DFT results

G₀W₀@r²SCAN + r²SCAN relaxation energies predicts that an interstitial Pt atom (Pt_i) in α-quartz silicon(IV) oxide (P3221, trigonal) (remark: a lower state may be missing; spin-orbit coupling matters here, and is left out; less sure for a partly filled d or f shell; an unsure finite-size correction; the host's gap may be too narrow; not converged with the cell's size; not checked against measurements) has a (+/2+) thermodynamic transition level above the valence band edge of 2.38 eV.
DD-r²SCAN predicts that a Mo dopant on a Zr site (Mo_Zr) in monoclinic zirconium(IV) oxide (P21/c, monoclinic) (M_tot = 2 μ_B at q = 0, M_tot = 3 μ_B at q = -1) has an acceptor ionization energy (−/0) of 4.16 eV and a (−/0) thermodynamic transition level below the conduction band edge of 1.85 eV.
r2SCAN meta-GGA gives Ge on Ga's site next to a vacancy of Ga in wurtzite GaN (P63mc) (in its lowest form at each charge) (remark: its two charges lie on unlike sites or axes; not checked against measurements) an acceptor ionization energy (−/0) of 1.07 eV, a pressure coefficient of ε(0/-1) − EV of 0 meV/GPa and a ∂(E_CBM − ε(0/-1))/∂P of 36 meV/GPa.
PBEsol on r²SCAN geometries gives an interstitial Mg in porous organosilicate glass (SiCOH) (methyl:Si ratio 2:3) (averaged over the lowest-energy site in each cell) (remark: not checked against measurements; the glass is a bond-switching model) a (0/2+) thermodynamic transition level above the valence band edge of 3.02 eV.
HSE06 + a hydrogenic model with r²SCAN's band mass predicts that Cl on Sb's site in zinc-blende InSb (F-43m) (remark: an unsure finite-size correction; spin-orbit coupling matters here, and is left out; this method missed its lab check) has a (+/2+) thermodynamic transition level above the valence band edge of 0.36 eV, a (+/2+) thermodynamic transition level below the conduction band edge of 0.00 eV, a (0/+) thermodynamic transition level above the valence band edge of 0.36 eV and a donor ionization energy (0/+) of 0.00 eV.
DD-PBE0 on r²SCAN geometries predicts that an extra Cu atom in amorphous Ta2O5 (mean over cells' lowest sites) (remark: not checked against measurements; a learned potential made the glass) has a (+/2+) thermodynamic transition level above the valence band edge of 2.96 eV.
HSE06 hybrid DFT gives a Si-site vacancy next to a C dopant on a Si site (V_Si–C_Si) in zinc blende Si0.5Ge0.5 (F-43m, cubic) (ordered compound, not a random alloy, M_tot(q = +1) = 1 μB, M_tot(q = 0) = 0 μB) (remark: the same atoms are lower as another defect; the spin is unsure; may be a broken-symmetry spin state) a (0/+) thermodynamic transition level above the valence band edge of 0.10 eV and a donor ionization energy (0/+) of 0.99 eV.
r2SCAN meta-GGA gives an interstitial N atom (N_i) in c-elemental silicon (charge-state-specific ground-state geometry) an acceptor ionization energy (−/0) of 0.58 eV, a pressure coefficient of ε(0/-1) − EV of 36 meV/GPa and a ∂(E_CBM − ε(0/-1))/∂P of -53 meV/GPa.
dielectric-dependent range-separated hybrid r²SCAN predicts that substitutional defect Ni_Se in an unsupported 2H-MoSe2 sheet one monolayer thick (remark: the defect holds the carrier little better than the perfect sheet does; a charge is only barely stable; such values missed their lab check) has a (2−/−) thermodynamic transition level above the valence band edge of 2.41 eV, a (2−/−) thermodynamic transition level below the conduction band edge of 0.02 eV and an ε(-1/-2) vs. vacuum of -3.57 eV.
HSE06 hybrid DFT gives a N-site vacancy next to a Si antisite on the N site (V_N–Si_N) in beta-trisilicon tetranitride (P63/m, hexagonal) (first N site 3-coordinate by Si, mean 1.73 Å, second N site 3-coordinate by Si, mean 1.74 Å, spin-only moments 0 μB (charge 0) and 1 μB (charge -1), charge -1 in a higher-lying local minimum) (remark: one charge is never the lowest (negative U)) an acceptor ionization energy (−/0) of 3.75 eV and a (−/0) thermodynamic transition level below the conduction band edge of 2.02 eV.
r²SCAN with HSE06 band edges gives Fe on Al's site in YAl3N4 (Cm) (an ordered alloy, on the 2a site with 4 N neighbours at a mean 1.96 Å) (remark: less sure for a partly filled d or f shell; the host's gap may be too narrow; this method missed its lab check) a (+/2+) thermodynamic transition level above the valence band edge of 0.53 eV, a (+/2+) thermodynamic transition level below the conduction band edge of 3.18 eV, a (0/+) thermodynamic transition level above the valence band edge of 0.77 eV, a donor ionization energy (0/+) of 2.94 eV, an acceptor ionization energy (−/0) of 2.66 eV and a (−/0) thermodynamic transition level below the conduction band edge of 1.05 eV.
G₀W₀@r²SCAN + r²SCAN relaxation energies predicts that a N dopant on a F site (N_F) in rutile magnesium difluoride (remark: an unsure finite-size correction; a charge may not be stable; the host's gap may be too narrow; not converged with the cell's size; not checked against measurements) has a (2+/3+) thermodynamic transition level above the valence band edge of 3.48 eV.
HSE06 hybrid DFT gives an Ag dopant on a Si site (Ag_Si) in 4H-carborundum (Si(h) site, total magnetization 3 μ_B (q = 0) and 2 μ_B (q = -1)) (remark: the spin is unsure) an acceptor ionization energy (−/0) of 1.47 eV and a (−/0) thermodynamic transition level below the conduction band edge of 1.67 eV.
r²SCAN with HSE06 band edges predicts that a H dopant on a Si site (H_Si) in B20 ruthenium monosilicide (remark: an unsure finite-size correction; spin-orbit coupling matters here, and is left out; may be too deep; a charge may not be stable; a less sure level; this method missed its lab check) has a (3−/2−) thermodynamic transition level above the valence band edge of 0.51 eV and a (3−/2−) thermodynamic transition level below the conduction band edge of 0.23 eV.
r2SCAN meta-GGA gives a substitutional Cl atom (Cl_C) in cubic diamond (carbon) (charge-state-specific ground-state geometry) (remark: the spin is unsure) an acceptor ionization energy (−/0) of 3.42 eV, a pressure coefficient of ε(0/-1) − EV of 3 meV/GPa and a ∂(E_CBM − ε(0/-1))/∂P of 2 meV/GPa.
DD-RSH-CAM predicts that an interstitial Ti atom (Ti_i) in ferroelectric orthorhombic hafnium(IV) oxide (remark: a lower state may be missing; less sure for a partly filled d or f shell; a charge may not be stable; this method missed its lab check) has a (+/2+) thermodynamic transition level above the valence band edge of 5.27 eV, a (+/2+) thermodynamic transition level below the conduction band edge of 1.83 eV, a (0/+) thermodynamic transition level above the valence band edge of 5.50 eV and a donor ionization energy (0/+) of 1.60 eV.
DD-r²SCAN predicts that a Ga dopant on a Hf site (Ga_Hf) in ordered Hf0.5Zr0.5O2 (Pc, monoclinic) (total spin moment of 2 μB in the +1 charge state and 1 μB in the 0 charge state, with a metastable structure in the 0 charge state) (remark: the same atoms are lower as another defect; the host itself traps this carrier about as well) has a (0/+) thermodynamic transition level above the valence band edge of 1.10 eV and a donor ionization energy (0/+) of 5.23 eV.
r²SCAN+rVV10 predicts that substitutional defect Cd_W in an unsupported 2H-WSe2 sheet one monolayer thick (remark: such values missed their lab check) has a (2−/−) thermodynamic transition level above the valence band edge of 1.97 eV, a (2−/−) thermodynamic transition level below the conduction band edge of -0.26 eV and an ε(-1/-2) vs. vacuum of -3.38 eV.
HSE06 hybrid DFT predicts that O interstitial in an amorphous In-Zn mixed oxide (In:Zn = 5:1 by moles of metal) (peroxide configuration when the defect charge is 0, one O coordinated to In at 2.13 and 2.21 Å, the other to In at 2.14, 2.33 and 2.63 Å) (remark: a learned potential made the glass; not checked against measurements, and a related check on crystals missed; one site in one model) has a (2−/0) thermodynamic transition level above the valence band edge of 1.38 eV.
r²SCAN with HSE06 band edges + a hydrogenic model with r²SCAN's band mass gives an interstitial Ti atom (Ti_i) in wurtzite indium mononitride (remark: an unsure finite-size correction; a lower state may be missing; less sure for a partly filled d or f shell; this method missed its lab check) a (3+/4+) thermodynamic transition level above the valence band edge of 0.59 eV, a (3+/4+) thermodynamic transition level below the conduction band edge of 0.09 eV, a (2+/3+) thermodynamic transition level above the valence band edge of 0.63 eV, a (2+/3+) thermodynamic transition level below the conduction band edge of 0.05 eV, a (+/2+) thermodynamic transition level above the valence band edge of 0.66 eV and a (+/2+) thermodynamic transition level below the conduction band edge of 0.02 eV.
dielectric-dependent range-separated hybrid r²SCAN predicts that Hf atom adsorbed on the surface of a freestanding 1T-HfSe2 monolayer (remark: a charge is only barely stable; such values missed their lab check) has a (+/2+) thermodynamic transition level above the valence band edge of 0.99 eV, a (+/2+) thermodynamic transition level below the conduction band edge of 1.06 eV, an ε(+2/+1) vs. vacuum of -5.50 eV, a (0/+) thermodynamic transition level above the valence band edge of 1.07 eV, a donor ionization energy (0/+) of 0.98 eV and an ε(+1/0) vs. vacuum of -5.42 eV.
r2SCAN meta-GGA predicts that an extra Mo atom in organosilicate glass (SiCOH) with CH2 as a quarter of its bridges (mean over cells' lowest sites) (remark: not checked against measurements; the glass is a bond-switching model) has a (+/2+) thermodynamic transition level above the valence band edge of 1.16 eV and a (0/+) thermodynamic transition level above the valence band edge of 2.82 eV.
dielectric-dependent range-separated hybrid r²SCAN gives Sn on S's site in free-standing monolayer 1T-HfS2 (remark: a shallow level, mostly set by the cell's size; depends on the cell's size; a charge is only barely stable; such values missed their lab check) a (+/2+) thermodynamic transition level above the valence band edge of 2.01 eV, a (+/2+) thermodynamic transition level below the conduction band edge of 1.05 eV and an ε(+2/+1) vs. vacuum of -5.49 eV.
HSE06 hybrid DFT gives a tin–oxygen divacancy (V_Sn–V_O) in rutile tin(IV) oxide (P42/mnm, tetragonal) (charge-state-specific ground-state geometry) (remark: not checked against measurements) a (2−/−) thermodynamic transition level above the valence band edge of 1.91 eV, a pressure coefficient of ε(-1/-2) − EV of 4 meV/GPa and a ∂(E_CBM − ε(-1/-2))/∂P of 51 meV/GPa.